crystal & system & method & remark & passivation reaction energy (negative if exothermic) exchanging atoms with grey As and Si (Fermi level at mid-gap of 4H-SiC) [eV] \\
\hline
As substituting for the Si atom at a dangling-bond site (three C back bonds) near the interface between SiO$_{2}$ and the polar faces of 4H-SiC & at a depth of 0.8 Å in 4H-SiC, measured from interface 1 between its Si face (0001) and SiO$_{2}$ & HSE06 & one site in one model; not checked against measurements & 0.33 \\